- monoclinic zirconium dioxide, niobium incorporated on the zirconium sublattice paired with an oxygen vacancy, charge -2, spin 1/2, on the O site with 4 Zr at a mean 2.21 Å, about C1 symmetry, nucleus: Zr with 6 O at 2.11 to 2.24 Å, 3.12 Å from the atom with the most spin: HSE06 (remark: not checked against measurements) quadrupolar coupling constant of ⁹¹Zr -43.5 MHz, asymmetry parameter η 0.23